Simulation summary

Q: What does B2GP-PLYP-D3(BJ)//ωB97X-D3(BJ) give for gaseous C2H6 (name: ethane)?
A: The vertical ionization energy is 12.49 eV and the ionization energy (adiabatic) is 11.34 eV.

Task: estimate the PBE0-D3(BJ)//ωB97X-D3(BJ) result for gaseous MoMeF4 (name: tetrafluoro(methyl)molybdenum) (remark: not checked against measurements).
Answer: vertical ionization energy 9.63 eV, EA_v 1.86 eV, EA (adiabatic) 2.67 eV and VDE of the anion 3.37 eV

Q: What does CCSD(T)//ωB97X-D3(BJ) give for gaseous WSCl3 (name: trichlorosulfidotungsten) (remark: not checked against measurements)?
A: The vertical ionization energy is 7.89 eV, the ionization energy (adiabatic) is 7.66 eV, the EA_v is 2.14 eV, the EA (adiabatic) is 2.48 eV and the VDE of the anion is 2.65 eV.

Task: estimate the B2GP-PLYP-D3(BJ)//ωB97X-D3(BJ) result for gaseous PhNHMe (name: N-methylaniline).
Answer: vertical ionization energy 7.65 eV and ionization energy (adiabatic) 7.40 eV

Q: What does r2SCAN-D4//ωB97X-D3(BJ) give for gaseous WCl2Br3 (name: tribromodichlorotungsten) (remark: not checked against measurements)?
A: The vertical ionization energy is 8.16 eV, the ionization energy (adiabatic) is 8.07 eV, the EA_v is 2.92 eV, the EA (adiabatic) is 3.23 eV and the VDE of the anion is 3.30 eV.

Task: estimate the B2GP-PLYP-D3(BJ)//ωB97X-D3(BJ) result for gaseous SnCl3(NSi2H6) (name: trichloro(disilylamido)tin) (remark: not checked against measurements).
Answer: vertical ionization energy 10.10 eV, EA_v 0.93 eV, EA (adiabatic) 2.25 eV and VDE of the anion 3.71 eV

Task: estimate the ωB97M-V//ωB97X-D3(BJ) result for gaseous SbCl2I (name: dichloroiodoantimony) (remark: not checked against measurements).
Answer: vertical ionization energy 9.75 eV, ionization energy (adiabatic) 9.57 eV and EA (adiabatic) 2.06 eV

Q: What does CCSD(T)//ωB97X-D3(BJ) give for gaseous HfClBr3 (name: tribromochlorohafnium) (remark: not checked against measurements)?
A: The vertical ionization energy is 10.95 eV, the ionization energy (adiabatic) is 10.59 eV, the EA_v is 0.69 eV, the EA (adiabatic) is 1.27 eV and the VDE of the anion is 2.16 eV.

Q: What does B2GP-PLYP-D3(BJ)//ωB97X-D3(BJ) give for gaseous TeCl(SMe) (name: chloro(methanethiolato)tellurium) (remark: not checked against measurements)?
A: The vertical ionization energy is 8.50 eV, the ionization energy (adiabatic) is 8.24 eV, the EA_v is 0.50 eV, the EA (adiabatic) is 1.84 eV and the VDE of the anion is 3.20 eV.

Task: estimate the CCSD(T)//ωB97X-D3(BJ) result for gaseous SiFBrI (name: bromofluoroiodosilyl radical) (remark: not checked against measurements).
Answer: vertical ionization energy 8.72 eV, EA_v 2.08 eV, EA (adiabatic) 3.05 eV and VDE of the anion 3.68 eV

Task: estimate the B2GP-PLYP-D3(BJ)//ωB97X-D3(BJ) result for gaseous PhEt (name: ethylbenzene).
Answer: vertical ionization energy 8.86 eV and ionization energy (adiabatic) 8.67 eV

Task: estimate the PBE0-D3(BJ)//ωB97X-D3(BJ) result for gaseous NiCl2(C2H4) (name: dichloro(ethylene)nickel) (remark: not checked against measurements).
Answer: vertical ionization energy 9.97 eV, first adiabatic ionization energy (cation relaxes to a rearranged structure) 9.16 eV, EA_v 2.39 eV, EA (adiabatic) 2.75 eV and VDE of the anion 3.10 eV

Q: What does ωB97M-V//ωB97X-D3(BJ) give for gaseous SnF4(CO) (name: carbonyltetrafluorotin) (remark: not checked against measurements; probably too low, as the hole spreads too widely)?
A: The vertical ionization energy is 14.35 eV.

Q: What does r2SCAN-D4//ωB97X-D3(BJ) give for gaseous Te(SiMe3) (name: (trimethylsilyl)tellurium) (remark: not checked against measurements)?
A: The vertical ionization energy is 8.06 eV, the ionization energy (adiabatic) is 7.88 eV, the EA_v is 1.99 eV, the EA (adiabatic) is 2.15 eV and the VDE of the anion is 2.30 eV.

Q: What does ωB97M-V//ωB97X-D3(BJ) give for gaseous Sn(GeH3)Cl3 (name: trichloro(germyl)tin) (remark: not checked against measurements)?
A: The vertical ionization energy is 10.56 eV, the ionization energy (adiabatic) is 9.80 eV, the EA_v is 0.55 eV, the EA (adiabatic) is 1.87 eV and the VDE of the anion is 3.43 eV.

Task: estimate the PBE0-D3(BJ)//ωB97X-D3(BJ) result for gaseous MoCl2(OEt) (name: dichloro(ethoxo)molybdenum) (remark: not checked against measurements).
Answer: vertical ionization energy 8.49 eV, ionization energy (adiabatic) 7.85 eV, EA_v 0.80 eV, EA (adiabatic) 1.62 eV and VDE of the anion 2.60 eV

Q: What does CCSD(T)//ωB97X-D3(BJ) give for gaseous Al(tBu)2 (name: bis(tert-butyl)aluminium) (remark: not checked against measurements)?
A: The vertical ionization energy is 6.51 eV, the EA_v is 0.86 eV, the EA (adiabatic) is 1.21 eV and the VDE of the anion is 1.45 eV.

Q: What does PBE0-D3(BJ)//ωB97X-D3(BJ) give for gaseous La(iPr-fmd)2 (name: bis(N,N'-diisopropylformamidinato)lanthanum) (remark: not checked against measurements)?
A: The vertical ionization energy is 4.22 eV, the ionization energy (adiabatic) is 4.00 eV, the EA (adiabatic) is 0.06 eV and the VDE of the anion is 0.19 eV.

Q: What does r2SCAN-D4//ωB97X-D3(BJ) give for gaseous Nb(SH) (name: (sulfanyl)niobium) (remark: not checked against measurements)?
A: The vertical ionization energy is 7.15 eV, the ionization energy (adiabatic) is 7.13 eV and the EA_v is 0.67 eV.

Q: What does PBE0-D3(BJ)//ωB97X-D3(BJ) give for gaseous Ru(C4H6)(CO)2 (name: (butadiene)dicarbonylruthenium) (remark: not checked against measurements)?
A: The vertical ionization energy is 8.13 eV, the ionization energy (adiabatic) is 7.13 eV, the EA_v is 0.98 eV, the EA (adiabatic) is 1.31 eV and the VDE of the anion is 1.58 eV.

Q: What does B2GP-PLYP-D3(BJ)//ωB97X-D3(BJ) give for gaseous Al(NMe2)2 (name: bis(dimethylamido)aluminium) (remark: not checked against measurements)?
A: The vertical ionization energy is 7.10 eV, the ionization energy (adiabatic) is 6.21 eV, the EA_v is 0.66 eV, the EA (adiabatic) is 1.07 eV and the VDE of the anion is 1.40 eV.

Task: estimate the PBE0-D3(BJ)//ωB97X-D3(BJ) result for gaseous InCl3(NCMe) (name: (acetonitrile)trichloroindium) (remark: not checked against measurements).
Answer: vertical ionization energy 10.33 eV, ionization energy (adiabatic) 9.63 eV, adiabatic electron affinity (anion is a weakly bound complex of fragments) 2.05 eV and vertical detachment energy of the anion (weakly bound fragments) 3.95 eV

Task: estimate the B2GP-PLYP-D3(BJ)//ωB97X-D3(BJ) result for gaseous GeMe3F (name: fluorotrimethylgermane) (remark: not checked against measurements).
Answer: vertical ionization energy 10.62 eV and ionization energy (adiabatic) 9.60 eV

Task: estimate the B2GP-PLYP-D3(BJ)//ωB97X-D3(BJ) result for gaseous SiCl2(thf) (name: dichloro(tetrahydrofuran)silicon) (remark: not checked against measurements).
Answer: vertical ionization energy 8.27 eV, ionization energy (adiabatic) 7.28 eV, adiabatic electron affinity (anion is a weakly bound complex of fragments) 0.65 eV and vertical detachment energy of the anion (weakly bound fragments) 1.65 eV